Simulation summary

NiTeO$_4$ (P2$_1$/c) by HSE => net spin moment 0.00 μB per atom
MnCo$_2$SiO$_6$ (P2$_1$/c) by r²SCAN+U (remark: the magnetic order is undecided) => net spin moment 0.00 μB per atom
InAg$_2$SbO$_6$ (Pn$\bar{3}$) by r²SCAN+rVV10 (remark: the magnetic order is undecided) => net spin moment 0.10 μB per atom
TiFeLaSrSiN$_3$ (P4/nmm) by GGA-PBEsol (remark: the magnetic order is undecided) => net spin moment 0.12 μB per atom
Pt$_2$TiSc (Cmcm) by r²SCAN => net spin moment 0.00 μB per atom
Pu5AgHg2 (I4/mcm) by r²SCAN => net spin moment 3.92 μB per atom
Ir$_2$Pd$_2$S$_5$ (Pna2$_1$) by r²SCAN+rVV10 => net spin moment 0.00 μB per atom
MnLi$_{25}$O$_{13}$ (C2/m) by HSE => net spin moment 0.10 μB per atom
Zn$_5$Au$_3$La (Pnma) by r²SCAN => net spin moment 0.00 μB per atom
TiCuBa$_2$N$_3$ (Pmma) by r²SCAN => net spin moment 0.00 μB per atom
RuZrCoO$_6$ (P2$_1$) by r²SCAN+U (remark: the magnetic order is undecided) => net spin moment 0.00 μB per atom
Bi$_2$AcNa$_3$Se$_4$S$_2$ (C2/m) by r²SCAN => net spin moment 0.00 μB per atom
Mn2FeO3 (Ibam) by r²SCAN => net spin moment 0.00 μB per atom
GaAuPd$_2$O$_5$ (C2/m) by r²SCAN => net spin moment 0.02 μB per atom
GaCr$_2$Ge (Cmmm) by r²SCAN => net spin moment 0.06 μB per atom
Nd(CO3)2 (C2/c) by r²SCAN (remark: 4f moments left out) => net spin moment 0.11 μB per atom
InPd$_3$Si$_4$ (P$\bar{1}$) by r²SCAN => net spin moment 0.00 μB per atom
Gd$_2$LiHI$_4$ (Pmma) by r²SCAN => net spin moment 0.00 μB per atom
GaAl2MoTe6 (P2/c) by r²SCAN+rVV10 (remark: the magnetic order is undecided) => net spin moment 0.00 μB per atom
Zr$_5$O$_2$N$_4$I$_4$ (Pmm2) by r²SCAN+rVV10 => net spin moment 0.00 μB per atom
Sc$_4$C$_3$ (I$\bar{4}$3d) by r²SCAN+rVV10 => net spin moment 0.00 μB per atom
NbBi2Sb (P4/nmm) by r²SCAN+rVV10 (remark: the magnetic order is undecided) => net spin moment 0.10 μB per atom
Mg$_5$SnC$_6$N$_{12}$ (P$\bar{3}$m1) by r²SCAN => net spin moment 0.00 μB per atom
Cu$_2$CaO$_2$ (I4$_1$/amd) by r²SCAN => net spin moment 0.00 μB per atom
TiRu3B2 (P63/mcm) by r²SCAN (remark: the magnetic order is undecided) => net spin moment 0.04 μB per atom
CaAg2WS4 (P1) by r²SCAN => net spin moment 0.00 μB per atom
InCu$_5$O$_4$ (P$\bar{1}$) by r²SCAN (remark: the magnetic order is undecided) => net spin moment 0.01 μB per atom
ordered InAs$_{0.2}$P$_{0.8}$ (P2$_1$) by r²SCAN+rVV10 => net spin moment 0.00 μB per atom
La$_2$Ba$_3$Sb$_4$ (P2$_1$/m) by r²SCAN => net spin moment 0.00 μB per atom
Al$_3$CuO$_6$ (Ia$\bar{3}$) by r²SCAN => net spin moment 0.00 μB per atom
Rh4SnV3O16 (Pmm2) by r²SCAN (remark: the magnetic order is undecided) => net spin moment 0.04 μB per atom
Cu$_3$CrW$_2$ (P1) by r²SCAN => net spin moment 0.05 μB per atom